H on N's site in BN (space group F-43m) (charge +1, 1 unpaired electron, no free-carrier scattering) was studied in PBEsol (partly with r2SCAN force constants) + T-matrix and Boltzmann transport (remark: the same calculation in r2SCAN missed its lab check on dopants that give free carriers; the defect's scattering is probably a little low; leaves out scattering by the defect's spin or reorientation; from a small supercell, whose images affect the defect strongly), where its critical defect density n_c for a 10% loss of lattice thermal conductivity (LTC) at room temperature equals 2.8e+18 cm^-3 and its critical defect density n_c for a 50% loss of lattice thermal conductivity (LTC) at room temperature equals 4.1e+19 cm^-3. AlN(0001) with NH2 on three of every four top Al atoms and NH3 on the fourth, with adsorbed ClF3 (coverage 1.00 per nm², reacted: split into F2Cl (unbound) and F (on H), 1 Cl-F bond opened) was studied in rev-vdW-DF2//r2SCAN+rVV10 (remark: not checked against measurements; the slab has an unscreened polarization field; other products may be lower), where its reaction energy for chemisorption from the gas, with reaction at the surface (negative = exothermic) equals -3.53 eV. A Zn atom (bonded to 4 O; to 5 O without the defect; 2.55 Å from the defect) at an O vacancy (charge 0; the missing O was bonded to 1 In, 1 Ga and 1 Zn; nearest metals Ga at 1.5 Å, In at 1.9 Å, Zn at 2.5 Å, Ga at 3.4 Å and Zn at 3.5 Å) in amorphous phase of In-Ga-Zn-O with 2:1:1 cation stoichiometry was studied in r²SCAN (remark: not checked against measurements; a learned potential made the glass; with the core hole its sign may differ), where its initial-state zinc 1s core-electron binding energy minus its mean value in the film without defects equals 0.12 eV and its Zn 1s BE shift (initial state only, same atom, defective minus pristine) equals 0.40 eV. Within scalar-relativistic r2SCAN, the zinc–tellurium neutral-atom pair in isolation (lowest electronic state found, spin-unrestricted) is found to have a ⟨S²⟩(R = 1.3 Å) of 0.00, a ⟨S²⟩(R = 1.4 Å) of 0.00, a ⟨S²⟩(R = 1.5 Å) of 0.00, a ⟨S²⟩(R = 1.6 Å) of 0.00, a ⟨S²⟩(R = 1.8 Å) of 0.00 and a ⟨S²⟩(R = 2 Å) of 0.00. Within HSE06//r2SCAN+rVV10, 6.0 HCl/nm² adsorbed on hydroxylated monoclinic ZrO2(-111) with an initial bridging-OH coverage of 4.5 nm⁻² (1.33 nm² cell) (remark: a rebuilt layer, which a real surface needn't reach) is found to have a modification-induced vacuum level shift, measured against the potential deep inside the slab of 1.73 eV. A Zn atom (with a share of the trapped electrons; neighbours O at 1.98, 2.04 and 2.06 Å; nearest metal In at 2.61 Å; 3.67 Å from the defect) at an O vacancy holding one H (charge -1; as H on metal; the missing O was bonded to 3 In and 1 Zn; nearest metals In at 2.2 Å, In at 2.2 Å, Zn at 2.3 Å, In at 2.3 Å and Ga at 3.2 Å) in amorphous phase of In-Ga-Zn-O with 4:2:3 cation stoichiometry was studied in LAK ΔSCF on r2SCAN geometries (remark: not checked against measurements; a learned potential made the glass; it may ionize in a larger cell; metals trap two of the electrons, and in HSE06 such forms are almost never as stable as charge +1; without the cell's charged background, about 0.2 eV higher per unit of positive charge), where its Zn 2p XPS binding energy shift vs. the mean over Zn atoms in the defect-free film equals -0.27 eV. Within ωB97M-V//ωB97X-D3(BJ), the gas-phase dissociation AlMeCl⁺ → AlCl + CH3⁺ (remark: not checked against measurements) is found to have a D(0 K) of 4.24 eV. Within DD-RSH-CAM, Mg at an interstitial site in beta-Ga2O3 (space group C2/m, #12) is found to have a shortest Mg–O bond length, q = +2 of 1.90 Å. the krypton–bismuth neutral-atom pair in isolation (lowest electronic state found, head-on collision, by centre-of-mass energy) was studied in scalar-relativistic r2SCAN (remark: not checked against measurements), where its classical turning point at 300 eV equals 0.985 Å, its classical turning point at 1000 eV equals 0.727 Å and its classical turning point at 3000 eV equals 0.526 Å. Within PBEsol on HSE06 geometries, Ti at an interstitial site in 4H-SiC (4H polytype, charge +1, spin 3/2, about C3v symmetry, nucleus: Si with 4 C at 1.79 to 1.98 Å and 1 Ti at 2.22 Å, 2.22 Å from the atom with the most spin, mean of 3 alike) is found to have a net spin within the atom's Voronoi cell of 0.083 electrons. The ligand transfer F* + Hacac → acac* + HF, which hands acac to a top Al atom (originally bonded to 4 F and 2 O) on non-crystalline AlOF (1.39 nm² cell) was studied in RPBE//r2SCAN+rVV10 (remark: r2SCAN+rVV10 missed its lab check on barriers; a higher saddle may lie on the way; a lower path may exist; one site of one small amorphous model; the barrier may be largely the molecule's release from another site; the starting site has a lower form), where its activation barrier relative to the adsorbed state equals 2.19 eV and its transition-state energy relative to the separated reactants equals 2.16 eV. Within r2SCAN+rVV10, the nonpolar orthorhombic Pbcn polymorph of HfO2 in which Al occupies 6.25% of the metal positions and F occupies 3.12% of the anion positions (stress-free, one quasi-random Hf30Al2O62F2 cell) is found to have an effective coordination number (ECN) of Al of 5.7, a mean Al bond length of 1.927 Å, an effective coordination number (ECN) of Hf of 5.8, a mean Hf bond length of 2.077 Å, an effective coordination number (ECN) of O of 2.9 and a mean O bond length of 2.063 Å.